DFT results

crystal; symmetry; case; functional; ionization energy [eV]
AgNa2O4P(100) surface; I-42m; 12.1 Å film; BLYP; 4.32
wolframite-type MoO4Zn(110) surface; -; 10.8 Å film; r²SCAN; 8.37
AsMgPSi(010) surface; Cc; 12.4 Å film; GGA-PBEsol; 5.30
OPoSr2(100) surface; P4/nmm; 9.6 Å film; r2SCAN+D3(BJ); 3.74
scheelite-type BaWO4; I41/a; (001) surface, 12.5 Å film; rSCAN; 7.28
TiS2I2; -; sheet; TASK; 6.16
LaOPZn(101) surface; P4/nmm; 7.3 Å film; GGA-PBEsol; 2.92
magnesium zinc fluoride MgZn2F6; P-31m; (10-10) surface, 8.8 Å film; HSEsol; 9.37